{"formula": "Ca4Sn6AlZn", "sg": "P1", "xc": "optB88-vdW", "density of states within about 0.4 eV of the Fermi level [states/eV per atom]": 0.476}